We ran r2SCAN+U on Na₄Fe(As₃O₉)₂·4H₂O (P1̄, no. 2) (remark: the magnetic order is undecided) and found that its magnetic moment is 0.10 μB per atom.